Computed values

Compound & System & Method & Remark & Minimum interatomic distance between Mo of the adsorbed molecule and S of the inhibitor layer [angstrom] & Height of the precursor Mo atom above the topmost heavy atom of the undisturbed layer [angstrom] & Adsorbate net charge from Bader analysis [e] \\
\hline
a-Al$_{2}$O$_{3}$ (7.2 OH/nm²) & MoO2Cl2 adsorbed on a full inhibitor layer of CF3C2H4SH (bound by CF3C2H4SH + OH* → C3H4SF3* + H2O; 2.7 per nm²), less one molecule per cell,, 1.11 nm² supercell & r2SCAN+rVV10 & one patch of a glass that a learned potential made; the slab has a lower form & 2.68 & -3.0 & -0.28 \\